First-principles data

SrCdSn₂P₄ (I4̄, #82) was studied in PET-OMat-S (machine-learned potential), where its E_f equals -0.25 eV/atom.
Within PBEsol, LuSb2O4Cl (P4/mmm) is found to have an electron band mass of 0.25 m₀.